Calculated properties

With PW91, we obtain for the (001) RuNiSi2 surface in P21, No. 4 (9.1 Å slab) (remark: doubtful: it includes the strain energy of another functional's geometry) a surface energy of 1.7 J/m². With GFN1-xTB (tight binding), we obtain for ordered Sn0.25Ge1.75C in Cm, No. 8 a density of states within about 0.4 eV of the Fermi level of 0.113 states/eV per atom. Calculations on a sheet of AuBr in P42/ncm (1 layer) with PBE+D3(BJ) yield an electron affinity of 3.5 eV. With DFT (LDA), we obtain for Hf2Sn2S5Se2Te in P1 (remark: doubtful: it includes the strain energy of another functional's geometry) a formation energy of -0.9 eV per atom. With DFT (r2SCAN), we obtain for the (100) Ir2NiSi6 surface in I4/mmm, No. 139 (3.9 Å slab) a work function of 4.8 eV. Calculations on P substituting for Si (site 2 of 4) in Si in I-43m (2.17% P) with hybrid DFT (HSE06) (remark: doubtful) yield a net spin moment of the cell of 1 μB. Calculations on the (001) CaBi2 surface in Cmcm, No. 63 (11.3 Å slab) with PET-OMat-S (machine-learned potential) yield a surface energy of 0.5 J/m². Calculations on the (100) ScYO3 surface in C2/m, No. 12 (17.5 Å slab) with DFT-PBEsol yield an electron affinity of 2.2 eV.